Computed values

PET-MAD-S 1.6 (machine-learned potential) gives As_Se (next to 2 Sn and 1 Ti) in TiSn₃S₆Se₂ (#8) (1 out of 4) a substitutional energy of 2.04 eV.
PBEsol gives Si_Ga (next to 1 As, 3 In and 3 Li) in Li₂InGa₂As (#156) (1 out of 12) a substitutional energy of 0.40 eV.
LDA predicts that Sn_Sb (next to 1 Ga and 3 In) in Ga₂InAsSb₂ (#156) (1 out of 8) (remark: doubtful: it includes the strain energy of another functional's geometry) has a substitutional energy of 0.41 eV.
PET-OMAD-S (machine-learned potential) gives Ga_Mo in TaMoO₄ (#187) (1 out of 4) (remark: doubtful: it includes the strain energy of another functional's geometry) a substitutional energy of 3.89 eV.
PET-MAD-S 1.6 (machine-learned potential) predicts that Pb_Nb in Zr₂TaNbN₄ (#25) (1 out of 4) has a substitutional energy of 6.16 eV.
MACE-MPA-0 (machine-learned potential) gives Ga_Ge (site 1 of 2) in ordered TiGe₀.₅Si₁.₅ (#3) (1 out of 6) a substitutional energy of 0.17 eV.
LDA predicts that P substituting for C (site 1 of 2) in CSi3 (P3m1) (1 in 8) (remark: doubtful: it includes the strain energy of another functional's geometry) has a substitutional energy of -0.41 eV.
optB88-vdW predicts that Ga_Sn in stannite-type CZTSe (1 out of 4) (remark: doubtful: it includes the strain energy of another functional's geometry) has a substitutional energy of -0.62 eV.